DD-RSH-CAM predicts that Pd in an interstitial position in 2H-WS2 (P6_3/mmc, #194) has a shortest Pd–S separation, defect charge 0 of 2.20 Å.